Compound	Space group	Theory	Remark	Result	experiment
cubic Rb2LiScCl6	#225	the RPA on formation and cohesion (on PBEsol's orbitals)	-	random-phase-approximation (RPA) formation energy -2.31 eV per atom; RPA cohesive energy 3.60 eV per atom	-
Pd3Ge	I4/mcm	the RPA on formation and cohesion (on PBEsol's orbitals)	-	random-phase-approximation (RPA) formation energy -0.46 eV per atom; RPA cohesive energy 4.02 eV per atom	-
hexagonal BaCuSb	#194	the RPA on formation and cohesion (on PBEsol's orbitals)	-	random-phase-approximation (RPA) formation energy -0.84 eV per atom; RPA cohesive energy 3.41 eV per atom	-
hexagonal KSnP	#186	the RPA on formation and cohesion (on PBEsol's orbitals)	from white Sn	random-phase-approximation (RPA) formation energy -0.46 eV per atom	-
orthorhombic YPtZn2	#59	the RPA on formation and cohesion (on PBEsol's orbitals)	-	random-phase-approximation (RPA) formation energy -0.75 eV per atom	-
rhombohedral MgMoN2	#160	the RPA on formation and cohesion (on PBE's orbitals)	-	random-phase-approximation (RPA) formation energy -0.90 eV per atom; RPA cohesive energy 5.25 eV per atom	-
half-Heusler NbRuSb	-	the RPA on formation and cohesion (on PBE's orbitals)	-	random-phase-approximation (RPA) formation energy -0.49 eV per atom; RPA cohesive energy 5.83 eV per atom	-
rock-salt SnTe	Fm-3m	the RPA on formation and cohesion (on PBEsol's orbitals)	from white Sn	random-phase-approximation (RPA) formation energy -0.31 eV per atom	formation enthalpy -61.1 kJ/mol (cubic)
orthorhombic YPt2Si	#63	the RPA on formation and cohesion (on PBEsol's orbitals)	-	random-phase-approximation (RPA) formation energy -1.13 eV per atom	-
tetragonal BaHg2Sn2	#139	the RPA on formation and cohesion (on PBEsol's orbitals)	from white Sn	random-phase-approximation (RPA) formation energy -0.48 eV per atom	-
YNi4Si	Cmmm	the RPA on formation and cohesion (on PBEsol's orbitals)	-	random-phase-approximation (RPA) formation energy -0.55 eV per atom	-
orthorhombic La2Pt2Sb	#65	the RPA on formation and cohesion (on PBEsol's orbitals)	-	random-phase-approximation (RPA) formation energy -1.14 eV per atom	-
hexagonal SrPt3Al2	#191	the RPA on formation and cohesion (on PBEsol's orbitals)	-	random-phase-approximation (RPA) formation energy -1.06 eV per atom	-
tetragonal Sr2Sb	#139	the RPA on formation and cohesion (on PBEsol's orbitals)	-	random-phase-approximation (RPA) formation energy -0.98 eV per atom; RPA cohesive energy 2.88 eV per atom	-
cubic lanthanum bismuthide (LaBi)	#225	the RPA on formation and cohesion (on PBEsol's orbitals)	-	random-phase-approximation (RPA) formation energy -1.17 eV per atom	formation enthalpy -53 kcal/mol (NaCl type)
orthorhombic ScPtZn2	#59	the RPA on formation and cohesion (on PBEsol's orbitals)	-	random-phase-approximation (RPA) formation energy -0.72 eV per atom	-